Computed values

1. rhombohedral CsSnF3 (space group R3m): DFT-HSE06 calculated smallest valence-to-conduction band separation at the same k-point 4.13 eV
2. CrO(SO4) (space group P-1): r2SCAN+rVV10 mass density 3.46 g/cc, energy relative to competing phases 35 meV per atom, cohesive energy 4.73 eV per atom
3. orthorhombic Li5CuO3 (space group Cmme), start: r²SCAN: G0W0 from r2SCAN G0W0-corrected r2SCAN minimum direct band gap 3.10 eV, offset of the smallest direct gap above the band gap in G0W0 starting from r2SCAN 0.00 eV
4. Ca3Zn2Si4 (space group P-62m): DFT-r2SCAN formation energy -0.52 eV per atom